Computed values

Calculations on the reaction O-[C6H15Si]* + Hf(NMe2)4 → O-Hf(NMe2)3* + [C6H15Si]NMe2 (Hf(NMe2)4 = tetrakis(dimethylamido)hafnium) at a full inhibitor layer of butyl(dimethylamino)dimethylsilane (bound by SiMe2(nBu)(NMe2) + H* → SiC6H15* + C2H7N; 2.1 per nm²), less one molecule per cell, on amorphous SiO2 with 4.1×10¹⁴ OH/cm² (1.45 nm² cell) with r2SCAN+rVV10 (remark: an unconfirmed saddle; one patch of a glass that a learned potential made; the slab has a lower form) yield a Si–N distance between the reacting atoms in the transition state of 2.37 Å, a Hf–O distance between the reacting atoms in the transition state of 2.56 Å, a Si–O distance between the reacting atoms in the transition state of 1.77 Å and a Hf–N distance between the reacting atoms in the transition state of 2.23 Å.

Calculations on a nearest-neighbor O_C–Ge_C pair in C (Fd-3m) (in its lowest form at each charge) with DFT-HSE06 yield a Fermi level above E_V at which the stable charge state changes between +1 and 0, for a hydrostatic volume change of -1.5% of 2.027 eV, a Fermi level above E_V at which the stable charge state changes between +1 and 0, for a hydrostatic volume change of +1.5% of 2.071 eV, an ε(+1/0) − E_VBM at -2% (001) biaxial strain, lowest-energy orientation of 1.477 eV, an ε(+1/0) − E_VBM at +2% (001) biaxial strain, lowest-energy orientation of 1.679 eV, a thermodynamic transition level (+1/0) relative to the valence band maximum, uniaxial stress along [110] giving -1% strain, energetically preferred orientation of 1.814 eV and a thermodynamic transition level (+1/0) relative to the valence band maximum, uniaxial stress along [110] giving +1% strain, energetically preferred orientation of 1.950 eV.

Calculations on cubic NaCl-structured Al0.83Sc0.17N with anion-site O (6.25% of anion sites) compensated by cation-site vacancies (2.08% of cation sites) (stress-free, one quasi-random Al39Sc8N45O3 cell) with r2SCAN+rVV10 (remark: not checked against measurements) yield a lattice parameter a of 4.124 Å.

Calculations on CH3CH2CH2 adsorbate on the silicon-terminated (112) face of tetragonal-phase MoSi2 with RPBE//rev-vdW-DF2 (remark: the same calculation in rev-vdW-DF2 missed its lab check) yield a reaction energy of formation from gaseous CH4 and gaseous H2 of 1.66 eV.

Calculations on the reaction Si-O + H2O → Si-OH + H-O of one molecule with one Si-O bond in amorphous Zn2SiO4 network (at one 1.65 Å bond picked as typical, with the attacked Si bonded to 4 O, and the leaving O to 1 Si and 2 Zn at angles of 117° and 134° to the bond) with PBE0-D3(BJ) on r2SCAN+rVV10 geometries (remark: not checked against measurements; a learned potential made the glass; other bonds change too; the search is unsure in glasses with a metal) yield an E(pre-reaction complex) − E(empty glass) − E(free molecule) of -0.49 eV.

With DFT-HSE06, we obtain for the point defect Mg_Sn in tetragonal rutile SnO2 (charge -1, spin 1/2, about Cs symmetry, nucleus: Sn with 6 O at 2.01 to 2.14 Å, 2.14 Å from the atom with the most spin) (remark: the isotropic part lacks core polarization) a tin-119 hyperfine tensor eigenvalue with the smallest absolute value of 130 MHz, a ¹¹⁹Sn hyperfine A-tensor eigenvalue with the second-largest absolute value of 133 MHz and a principal ¹¹⁹Sn hyperfine coupling constant of largest magnitude of 148 MHz.

Calculations on the gas-phase reaction CrO2Me2 → CrO2Me + Me with a collision-limit estimate on ωB97M-V//PBE0-D3(BJ) (remark: not checked against measurements) yield a log10 k_∞ (s⁻¹), upper bound, 200 °C of -5.4, a log10 k_∞ (s⁻¹), upper bound, 300 °C of -1.3 and a log10 k_∞ (s⁻¹), upper bound, 400 °C of 1.6.

Calculations on the reaction MoO(acac)2* → Mo(acac)2* + O* on Mo(110) (acac: acetylacetonate) with harmonic transition-state theory on rev-vdW-DF2 (remark: this method missed its lab check on barriers) yield a log10 of the forward rate constant in s⁻¹ at 200 °C of 4.8, a log10 of the forward rate constant in s⁻¹ at 300 °C of 6.3, a log10 of the forward rate constant in s⁻¹ at 400 °C of 7.3 and a log10 of the reverse rate constant in s⁻¹ at 300 °C, per site at unit coverages of -2.4.

With r2SCAN+rVV10, we obtain for an anatase cell of 8 TiO2 units in which indium replaces 4 of the titanium atoms and 2 oxygen atoms are missing (lowest arrangement found, stress-free, space group C2/m) (remark: not checked against measurements; the anatase cell is partly reconstructed) an avg. bond distance for Ti of 1.835 Å, a shortest Ti–X bond (X = any bonded atom) of 1.794 Å, a CN_eff(Ti) of 4.1, a Δr_max(Ti) from the ideal site of 0.26 Å, an avg. bond distance for In of 2.170 Å and a shortest In–X bond (X = any bonded atom) of 2.110 Å.

With r2SCAN+rVV10//rev-vdW-DF2, we obtain for CH2NH2* dissociation to CH2NH* + H* on the RhAl(110) surface exposing both Al and Rh (remark: not checked against measurements) a reaction energy with each species adsorbed separately of -0.13 eV.

Calculations on the etch step (*Ge)(*Si)(*SiH)SiF + HF(g) → (*Ge)(*Si)SiF2 + *SiH2 (HF breaking the Si-Si dimer bond; Ge in place of one of the site's Si neighbours) on Si(100)-(2×1), with one H on each dimer atom (1.18 nm² cell) with r2SCAN+rVV10 yield a Si-F separation at the saddle point (bond formed in the reaction) of 2.02 Å, a Si-H separation at the saddle point (bond formed in the reaction) of 2.02 Å, a F-H separation at the saddle point (bond broken in the reaction) of 1.02 Å, a Si-Si interatomic distance at the saddle point, a bond the reaction breaks of 2.92 Å and an ω_imag at the TS, lower bound on its absolute value of 354 cm⁻¹.

Calculations on Zr substitutional at the Hf site of freestanding single-layer 1T-HfSe2 with DFT-HSE06 (remark: such sites, shapes and spins missed their lab check) yield a total spin magnetisation (q = 0) of 0.0 Bohr magnetons, a shortest Zr–Se bond length, charge state 0 of 2.69 Å and an atomic charge of Zr by Bader partitioning, total charge 0 of 2.09 e.

Calculations on a metal-ferroelectric-metal stack of (001)-oriented P4mm BaTiO3 and Ag(001) electrodes at zero bias (16 cation planes thick, ending in TiO2 below and BaO above, fcc Ag strained to fit the film, abrupt single-domain model, polarized toward the top interface, reached by spontaneous reversal from the opposite polarity) with PBEsol with a finer k-mesh on r2SCAN+rVV10 geometries (remark: the same calculation in HSE06 missed its lab check; carriers spilled into the film in r2SCAN+rVV10, so barriers and fields reflect a pinned band edge, not the interface) yield a φ_Bn at the interface where P points from the electrode into the film of -0.05 eV, an n-type Schottky barrier with polarisation pointing towards the interface of -0.02 eV, a hole injection barrier at the electrode from which the polarization points away of 1.87 eV and a hole SBH at the interface on the head side of the polarization vector of 1.84 eV.

With DFT-r2SCAN, we obtain for Fe on Ga's site in β-Ga2O3 (C2/m) (on the Ga site with 6 O neighbours at a mean 2.00 Å, net spin 4 μB at charge +1 and 5 μB at charge 0) (remark: the spin is unsure; such energies were too low in their lab check) a vertical emission energy for radiative electron capture at charge state +1 of 1.48 eV.

Calculations on a Ga atom (bonded to 4 O; 3.14 Å from the defect) at an O vacancy (charge +2; the missing O was bonded to 2 In and 1 Ga; nearest metals Ga at 2.2 Å, In at 2.5 Å, In at 2.6 Å, Ga at 3.1 Å and In at 3.4 Å) in amorphous In-Ga-Zn-O (In:Ga:Zn = 1:4:1) with HSE06 on r2SCAN geometries (remark: such values missed their lab check; a learned potential made the glass) yield a ⁷¹Ga quadrupole coupling C_Q (eQV_zz/h) of 29.6 MHz.

Calculations on an interstitial O2 molecule in amorphous In-Ga-Zn oxide (In:Ga:Zn = 2:1:1) (at a site beside a void where it rests at charge 0 as a triplet O2 molecule, with O bonded to no metal, and O bonded to Zn at 2.49 Å) with DFT-r2SCAN (remark: a learned potential made the glass; not checked against measurements, and a related check on crystals missed; one site in one model; in a larger cell the conduction band may take its electrons) yield a (0/-1) level's depth below the conduction band minimum of 0.19 eV.

With rev-vdW-DF2//r2SCAN+rVV10, we obtain for the reaction Zr(NMe2)* + 3 F* → Zr vacancy + ZrF3(NMe2)(g) at a top Zr atom (originally bonded to already come out onto the surface, 6.4 Å from its site, and has 6 F) on surface-fluorinated monoclinic ZrO2(-111) (F coverage: 18.0 atoms/nm²) (in a rebuilt form of the surface, 1.33 nm² cell) (remark: not checked against measurements; includes a rearrangement of the surface; the surface has many rebuilt forms, and lower ones may exist; the surface is metastable, as it has a lower form) a ΔE_des of the etch product of 2.27 eV.

Calculations on the reaction Mo(cht)(CO)3 → Mo(cht)(CO)2* + CO* (Mo(cht)(CO)3 = tricarbonyl(cycloheptatriene)molybdenum) at a full inhibitor layer of butylphosphonic acid (bound by BuPO3H2 → PC4H10O3* + ½ H2; 5.6 per nm²), less one molecule per cell, on bare TiN(100) surface (1.78 nm² cell, gas at 10 Pa) with transition-state theory on rev-vdW-DF2//r2SCAN+rVV10 (remark: not checked against measurements; a surface atom is drawn up, over an unknown barrier; from a constrained structure, not a true saddle; its electronic state is in doubt; the final products' energy is unknown; with estimated vibrations) yield a common logarithm of the net per-site reaction rate in s⁻¹ at 150 °C, competition from other reactions ignored of -102.9, a common logarithm of the net per-site reaction rate in s⁻¹ at 250 °C, competition from other reactions ignored of -83.9 and a common logarithm of the net per-site reaction rate in s⁻¹ at 350 °C, competition from other reactions ignored of -70.9.

Calculations on substitutional Cl on the Ni site at the Σ5(310)[001] symmetric tilt grain boundary of CsCl-type NiAl (1.29 solute atoms per nm²) with r2SCAN + Landauer transport (remark: this method missed its lab check on pure metals' clean boundaries) yield a solute contribution to the specific grain boundary resistance of 0.223 fΩ m², a resistance-area product of 0.797 fΩ m², an electron reflection coefficient R (mean) of 44.4 % and a Landauer conductance per unit area of 0.5569 ×10¹⁵ S/m².

With RPBE//rev-vdW-DF2, we obtain for HCHO adsorbed on Si-terminated ZrSi2(021) (axes c < a < b) (remark: the same calculation in rev-vdW-DF2 missed its lab check on binding energies) a G_ads (harmonic), 10 Pa, 200 °C of 0.05 eV, a G_ads (harmonic), 10 Pa, 300 °C of 0.31 eV and a G_ads (harmonic), 10 Pa, 400 °C of 0.56 eV.

Calculations on the gas-phase ligand exchange TiCpCl3 + Al(CH3)3 → Ti(CH3)CpCl2 + Al(CH3)2Cl with r2SCAN-D4//ωB97X-D3(BJ) (remark: not checked against measurements) yield a ΔH_TS (298 K, singlet, step 2 of 2, vs. separated reactants) of 7.1 kJ mol⁻¹.

With harmonic transition-state theory on RPBE//rev-vdW-DF2, we obtain for Co(tmeda)Cl2 + AlCl2 → Co(tmeda)Cl + AlCl3 with each species adsorbed on Al/Co-terminated CoAl(110) (tmeda: tetramethylethylenediamine) (remark: may include the slab's own magnetism; a lower minimum lies just before the saddle; only an estimate, as no saddle converged) a log10 of the forward rate constant in s⁻¹ at 200 °C, per site at unit coverages of 12.7, a log10 of the forward rate constant in s⁻¹ at 300 °C, per site at unit coverages of 12.5 and a log10 of the forward rate constant in s⁻¹ at 400 °C, per site at unit coverages of 12.5.

Calculations on the point defect Co_i in ordered Ga0.125Al0.875N (Cm) (an ordered alloy, with the pure elements as reservoirs) with DFT-HSE06 (remark: a lower state may be missing; a hybrid suits this metal reservoir poorly; not checked against measurements) yield a defect formation energy of the -1 charge state for E_F at the valence band edge of 10.16 eV.

With rev-vdW-DF2//r2SCAN+rVV10, we obtain for the reaction O-H* + Mo(NtBu)2(NMe2)2 → O-Mo(NtBu)2(NMe2)* + HNMe2 (Mo(NtBu)2(NMe2)2 = bis(tert-butylimido)bis(dimethylamido)molybdenum) at a full inhibitor layer of (dimethylamino)trimethylsilane (bound by SiMe3(NMe2) + H* → SiC3H9* + C2H7N; 2.7 per nm²), less one molecule per cell, on amorphous Al2O3 with 7.2×10¹⁴ OH/cm² (1.11 nm² cell) (remark: not checked against measurements; crowded by its periodic images; from a constrained structure, not a true saddle; one patch of a glass that a learned potential made; the slab has a lower form; the true top may be higher) an activation energy from the adsorbed state of 1.03 eV.